Task: estimate the r2SCAN result for Ge$_2$IrRhSr in P4/nmm, no. 129.
Answer: C$_{abs}$/V of a small sphere in water (400–700 nm) 23 μm²/μm³ and C$_{abs}$/V of a small sphere in water (700–1350 nm) 5.0 μm²/μm³

Task: estimate the r2SCAN result for AlAu$_6$Ba$_2$Si in Immm, no. 71.
Answer: unscreened Drude plasma energy 4.42 eV, lowest of the three principal unscreened plasma energies 4.36 eV, ħω of the lowest plasmon 10.26 eV, plasmonic FOM (−Re ε/Im ε) at 633 nm 0.34, absorptance averaged over the solar spectrum in the opaque limit 41 % and luminous transmittance of a 10 nm thick film 42 %

Q: What does r2SCAN give for Ag$_4$Ba$_7$Pt in Cm, no. 8?
A: The partial DOS of Ba 5d states at E$_F$ per eV and Ba atom is 0.73, the partial DOS of Pt 5d states at E$_F$ per eV and Pt atom is 0.038 and the partial DOS of Ag 4d states at E$_F$ per eV and Ag atom is 0.015.

Q: What does r²SCAN+rVV10 shifted to the HSE06 gap give for AcK$_3$La$_2$Te$_6$ in C2/m, no. 12?
A: The refractive index along c* at a wavelength of 589 nm is 2.51, the refractive index along the b axis at 589 nm is 2.74 and the index of refraction along a at a wavelength of 589 nm is 2.74.

Task: estimate the r²SCAN+rVV10 result for C30H36Cl4Mn2N6 in P-1.
Answer: heat of formation -0.2 eV/atom

Task: estimate the r²SCAN+rVV10 result for Ta3WSe8 in Cm.
Answer: bulk elastic modulus 49 GPa

Task: estimate the r²SCAN+rVV10 result for PdTe$_2$Zr in P3m1, no. 156.
Answer: cell volume per atom 28 Å3/atom

Q: What does r2SCAN give for monoclinic KO$_8$W$_2$Yb?
A: The m$_e$* (⊥ bc) is 31 m_0.

Q: What does r2SCAN give for Na2Al2O(BO3)2 in P-31c?
A: The electron effective mass in the ab plane is 0.56 m_0 and the electron effective mass along c is 0.48 m_0.

Q: What does r2SCAN give for WNiP in P-62m?
A: The absorptive part of the interband relative permittivity at 3 eV is 17 and the absorptive part of the interband relative permittivity at 5 eV is 11.

Task: estimate the r2SCAN result for Ba$_3$Pd$_3$Sn in Cmcm, no. 63.
Answer: unscreened Drude plasma energy 2.21 eV, lowest of the three principal unscreened plasma energies 1.45 eV, ħω of the lowest plasmon 9.21 eV, absorptance averaged over the solar spectrum in the opaque limit 48 %, luminous transmittance of a 10 nm thick film 37 % and bandwidth of hyperbolic dispersion 0.00 eV

Task: estimate the r2SCAN result for O$_4$OsPb in Cmcm, no. 63.
Answer: minimum osmium–oxygen bond distance d$_{min}$ 1.89 angstrom and minimum lead–oxygen bond distance d$_{min}$ 2.43 angstrom

Q: What does r2SCAN give for GeNbO$_{12}$P$_3$ in R3c, no. 161?
A: The electric field gradient V$_{zz}$ at Ge is -0.147 ×10²¹ V/m², the EFG asymmetry parameter η at the Ge site is 0.00, the Ge quadrupolar coupling constant C$_Q$ (absolute value) is 0.697 MHz, the highest-frequency Ge NQR line is 0.116 MHz, the electric field gradient V$_{zz}$ at Nb is 4.62 ×10²¹ V/m² and the EFG asymmetry parameter η at the Nb site is 0.00.

Task: estimate the r2SCAN result for Ag$_3$Au$_2$Pd$_2$ in C2/m, no. 12.
Answer: C11 191 GPa, C12 123 GPa, C13 103 GPa, C22 171 GPa, C23 122 GPa and C33 191 GPa

Q: What does r²SCAN+rVV10 shifted to the HSE06 gap give for AgBi$_2$CuSe$_4$ in Pmn2$_1$, no. 31?
A: The index of refraction along a at a wavelength of 589 nm is 3.83, the refractive index along the b axis at 589 nm is 4.19 and the n (E ∥ c, λ = 589 nm) is 4.23.

Task: estimate the r2SCAN result for La$_2$N$_5$Nb$_2$ in C2/m, no. 12.
Answer: spectral reflectance R(λ) at 450 nm 30 %, spectral reflectance R(λ) at 550 nm 27 %, spectral reflectance R(λ) at 633 nm 26 % and spectral reflectance R(λ) at 650 nm 25 %